hexagonal La2O3 (P-3m1), Hf on La's site next to interstitial H, charge -1, spin 1/2, about Cs symmetry, nucleus: La with 7 O at 2.34 to 2.76 Å, 3.75 Å from the atom with the most spin by hybrid DFT (HSE06) (remark: hardly checked against measurements for such a metal; a lower, rearranged state exists; the cell is far too small for this state; the orbital term is left out, and may be large; the isotropic part lacks core polarization) => smallest-magnitude principal value of the HFC tensor A(¹³⁹La) 10.2 MHz, ¹³⁹La A-tensor principal component (intermediate in magnitude) 14.5 MHz, ¹³⁹La A-tensor principal component (largest in magnitude) 28.5 MHz